Within sX-LDA, the (100) surface of Sr3AsBi (space group Pmmn) (7.2 Å film) (remark: doubtful: the gap is so narrow that the bands may be crossed or inverted) is found to have a calculated band gap of 0.11 eV.